YV2Ge2 (I4/mmm) by GGA-PBEsol => formation energy -0.60 eV per atom
Ca6Se3S2 (C2/m) by MACE-MPA-0 (machine-learned potential) => formation energy -1.83 eV per atom
SrSnSe2 (Cm) by LDA => formation energy -1.27 eV per atom
CuTi₃ (Fm3̄m, no. 225) by LAK (remark: doubtful: the cells may be in different spin or electronic states, so their differences needn't come from the stated change) => formation energy 0.03 eV per atom
Pd₂LuSi₂ (I4/mmm, no. 139) by HSE (remark: doubtful: it includes the strain energy of another functional's geometry) => formation energy -1.01 eV per atom
Tl₂SeI₄ (I4/mmm, no. 139) by GGA-PBEsol => formation energy -0.50 eV per atom
Cd₂PbRb₂S₄ (C2/m, no. 12) by GGA-PBEsol => formation energy -0.83 eV per atom
GaTi₂HfB (P4/mmm, no. 123) by AM05 => formation energy -0.40 eV per atom
AlCd₂LiSe₄ (I4̄2m, no. 121) by HSE => formation energy -1.00 eV per atom
PtCoCa₈ (Fm3̄m, no. 225) by GGA-PBEsol => formation energy -0.12 eV per atom
SnPdAu (F4̄3m, no. 216) by r²SCAN => formation energy -0.12 eV per atom
AuPtRhHf (Pmmm, no. 47) by MS-B86bl => formation energy -0.90 eV per atom
SnAg₂BeSe₄ (I4̄, no. 82) by PET-MAD-S 1.6 (machine-learned potential) => formation energy -0.46 eV per atom
AlMo₃NbTi (Amm2, no. 38) by PET-MAD-S 1.6 (machine-learned potential) => formation energy -0.08 eV per atom
Zn₂YSi (Amm2, no. 38) by GGA-PBEsol => formation energy -0.43 eV per atom
Sn₂Ni₃Au₂ (R3̄m, no. 166) by GGA-PBEsol => formation energy -0.14 eV per atom